First-principles data

Crystal & Space group & Functional & Average distance from the H site to the atoms in its nearest-neighbour shell [Å] \\
\hline
Cs$_{2}$H$_{4}$InK & #8 & DFT (r2SCAN) & 2.629 \\